Calculated properties

MgCuAs (P4/nmm, no. 129) / r²SCAN / ΔE_f: -0.4 eV/atom
Cu3WO5 (C2/m) / r²SCAN+U / atomic volume: 14 Å³ per atom
NaAgXeO2 (P21/c, no. 14) / r²SCAN / atomic volume: 24 Å³ per atom
Cu20Fe2O13 (C2, no. 5) / r²SCAN+U / ΔE_f: -0.7 eV/atom
theta-Al2O3 (C2/m), no spin / r²SCAN+rVV10 / ΔE_f: -3.3 eV/atom; vs expt.: Al2O3 (α, R-3c): formation enthalpy = -400.4 kcal/mol, or -3.473 eV/atom (298.16 K)
FeMoO3 (P63/mmc, no. 194) / r²SCAN+U / largest site-resolved magnetic moment: 3.78 μ_B / net magnetization: 0.00 T / lowest energy among non-FM spin configurations, referenced to FM: -162 meV per magnetic atom
HoMnPS (P-3m1, no. 164) / r²SCAN+rVV10 / atomic volume: 22 Å³ per atom
BaZrWN4 (P21/m, no. 11) / r²SCAN / ΔE_f: -1.2 eV/atom
SrAuAs (P63/mmc) / r²SCAN / atomic volume: 25 Å³ per atom
Bi2PdHfSe6 (P-3m1, no. 164) / r²SCAN+rVV10 / crystallographic density D_x: 7.57 g/cm^3 / ΔE vs. competing phases: 99 meV/atom / cohesive energy (E_coh): 3.90 eV/atom
Zr4Sb2O11 (C2/c, no. 15) / HSE06 / calculated minimum direct band gap: 2.88 eV / calculated E_gap with SO coupling: 2.87 eV
MnIrAs (F-43m, no. 216) / r²SCAN / ΔE_f: -0.4 eV/atom
AgHf2Se4 (P2/m) / r²SCAN+rVV10 / ΔE_f: -1.3 eV/atom
Cu3RuO4 (C2/m, no. 12) / r²SCAN / ΔE_f: -0.7 eV/atom
Cu3Fe8GeO16 (P-4m2, no. 115) / r²SCAN+U / shear modulus G: 59 GPa / elastic modulus (E): 157 GPa
CrCoSi (Pnma, no. 62) / r²SCAN / K_0: 169 GPa
ZrTaV2Se6 (P21) / r²SCAN+rVV10 (remark: the magnetic order is undecided) / largest site-resolved magnetic moment: 2.08 μ_B / net magnetization: 0.17 T / Fermi-level spin polarization magnitude: 26 % / lowest energy among non-FM spin configurations, referenced to FM: -2 meV per magnetic atom
MnP (F-43m) / r²SCAN / magnetic moment: 2.0 μ_B/atom; vs expt.: MnP (MnP type, Pnma): saturation moment per atom = 0.65 μB (saturation magnetisation)
BaNi2HfO6 (Cm, no. 8) / r²SCAN+U / crystallographic density D_x: 7.28 g/cm^3 / ΔE vs. competing phases: 61 meV/atom / density of states at the Fermi level: 0.19 per eV per atom
AlSi4C4N (P3m1), compare: mixture / RPBE against the same mixture relaxed again / RPBE reaction energy for formation from the competing phases: 24 meV/atom
Mg2Zn2NiO5 (R-3m, no. 166) / HSE06 / largest site-resolved magnetic moment: 1.70 μ_B / net magnetization: 0.00 T
TiAsO3 (Fmm2) / r²SCAN+U+rVV10 / atomic volume: 12 Å³ per atom
Ta2ReSi (P42/nbc), (210) surface / r²SCAN / work function: 4.4 eV
In2GeSe4 (C2/m, no. 12), (40-1) slab / r²SCAN+rVV10 / specific surface energy: 0.4 J/m^2